Simulation summary

According to r²SCAN+rVV10, the reaction C3H4F3S* + H* → CF3C2H4SH at a full inhibitor layer of CF3C2H4SH (bound by CF3C2H4SH + OH* → C3H4SF3* + H2O; 2.7 per nm²) on a-Al2O3 with a surface OH coverage of 7.2 per nm² (1.11 nm² surface unit cell) (remark: one patch of a glass that a learned potential made; the slab has a lower form) has a Bader charge of the reacting O atom at the transition state of -1.60 e, a Bader charge of the reacting Al atom at the transition state of 2.56 e, a Bader charge of the reacting H atom at the transition state of 0.38 e and a Bader charge of the reacting S atom at the transition state of -0.53 e.
According to r²SCAN+rVV10, the reaction O-H* + SiHCl3 → O-SiHCl2* + HCl on SiOCH, modeled as methylated amorphous SiO2 with 2.8 Si-CH3 and 1.4 OH per nm² (1.45 nm² surface unit cell) (remark: one patch of a glass that a learned potential made; the slab may have a lower form) has a Bader charge of the reacting O atom at the transition state of -1.56 e, a Bader charge of the reacting H atom at the transition state of 0.64 e, a Bader charge of the reacting Si atom at the transition state of 2.98 e and a Bader charge of the reacting Cl atom at the transition state of -0.72 e.
At the r²SCAN+rVV10 level, the reaction O-H* + Hf(NMe2)4 → O-Hf(NMe2)3* + HNMe2 (Hf(NMe2)4 = tetrakis(dimethylamido)hafnium) at a full inhibitor layer of butanethiol (bound by BuSH + OH* → C4H9S* + H2O; 3.3 per nm²), less one molecule per cell, on a-HfO2 with a surface OH coverage of 6.7 per nm² (1.19 nm² surface unit cell) (remark: an unconfirmed saddle; one patch of a glass that a learned potential made) shows a Bader charge of the reacting O atom at the transition state of -1.33 e, a Bader charge of the reacting H atom at the transition state of 0.57 e, a Bader charge of the reacting Hf atom at the transition state of 2.49 e and a Bader charge of the reacting N atom at the transition state of -1.25 e.
At the r²SCAN+rVV10 level, the reaction EtOH → OEt* + H* (by O-H scission; EtOH = ethanol) on clean Ru(0001) surface (1.01 nm² surface unit cell) shows a Bader charge of the reacting O atom at the transition state of -1.03 e and a Bader charge of the reacting H atom at the transition state of 0.10 e.
According to r²SCAN+rVV10, the reaction Ru(tmm)(CO)3 → Ru(tmm)(CO)2* + CO (Ru(tmm)(CO)3 = tricarbonyl(trimethylenemethane)ruthenium) on disordered RuO2 layer on Ru(0001), with 3.8 OH per nm² (a model of ruthenium's native oxide) (1.57 nm² cell) (remark: one patch of a glass that a learned potential made; other bonds change too) has a Bader charge of the reacting O atom at the transition state of -0.90 e, a Bader charge of the reacting Ru atom at the transition state of 0.96 e and a Bader charge of the reacting C atom at the transition state of 0.97 e.
According to r²SCAN+rVV10, the reaction O-[C3H9Si]* + MoCl5 → O-MoCl4* + [C3H9Si]Cl at a full inhibitor layer of (dimethylamino)trimethylsilane (bound by SiMe3(NMe2) + H* → SiC3H9* + C2H7N; 3.4 per nm²) on a-TiO2 with a surface OH coverage of 4.1 per nm² (1.46 nm² surface unit cell) (remark: a surface atom is drawn up, over an unknown barrier; an unconfirmed saddle; one patch of a glass that a learned potential made; other bonds change too) has a Bader charge of the reacting O atom at the transition state of -1.03 e, a Bader charge of the reacting Si atom at the transition state of 2.93 e, a Bader charge of the reacting Mo atom at the transition state of 2.21 e and a Bader charge of the reacting Cl atom at the transition state of -0.63 e.
According to r²SCAN+rVV10, the reaction O-H* + Ru(tmm)(CO)3 → O-Ru(CO)3(tmm·H)* (Ru(tmm)(CO)3 = tricarbonyl(trimethylenemethane)ruthenium) at a full inhibitor layer of trimethoxy(propyl)silane (bound by Si(nPr)(OMe)3 + H* → SiC5H13O2* + CH4O; 1.6 per nm²) on amorphous Ta2O5 with 4.7 OH per nm² (1.27 nm² cell) (remark: an unconfirmed saddle; one patch of a glass that a learned potential made; the slab has a lower form) has a Bader charge of the reacting O atom at the transition state of -1.22 e, a Bader charge of the reacting H atom at the transition state of 0.63 e, a Bader charge of the reacting Ru atom at the transition state of 1.01 e and a Bader charge of the reacting C atom at the transition state of -0.12 e.